At the r2SCAN+rVV10 level, an (010)-oriented 180° domain boundary in polar orthorhombic ZrO$_2$, space group Pca2_1 (with the tetragonal pattern reversed and the polar layers shifted by half a cell, strained across the polar axis by 0% along a and +1.5% along b) shows a mean bond length of Zr (inside a domain) of 2.167 Å, a mean bond length of Zr (at the wall) of 2.167 Å and a mean bond length of Zr (at the moving wall's transition state) of 2.201 Å. At the r2SCAN+rVV10 level, an (110)-oriented 180° domain boundary in polar orthorhombic Zr$_{0.75}$Hf$_{0.25}$O$_2$, space group Pca2_1 (a twin that exchanges a and b, by the operation (b,-a,-c), cations ordered with one Hf in each 12-atom cell) shows a mean bond length of Zr (inside a domain) of 2.160 Å, a mean bond length of Hf (inside a domain) of 2.144 Å, a mean bond length of Zr (at the wall) of 2.177 Å, a mean bond length of Hf (at the wall) of 2.168 Å, a mean bond length of Hf (at the moving wall's transition state) of 2.200 Å and a mean bond length of Zr (at the moving wall's transition state) of 2.198 Å.